First-principles data

At the PBEsol level, the (100) MgTi2Ga2 surface (P4/mbm, no. 127) (film thickness 3.5 Å) shows a surface energy γ of 1.80 J/m2. At the r²SCAN level, the (100) Rb2KOCl surface (Cmcm, no. 63) (film thickness 8.2 Å) shows an electron affinity (EA) of 0.99 eV. According to PET-MAD-S 1.6 (machine-learned potential), the (101) surface of PdS (P42/mmc) (9.1 Å film) has a surface energy γ of 0.87 J/m2. At the PBEsol level, a neutral Ti vacancy in Ba2TiMoO6 (Fm-3m) (40-atom cell) (remark: doubtful) shows a density of states N(E) averaged over approximately E_F ± 0.4 eV of 0.217 states/eV per atom.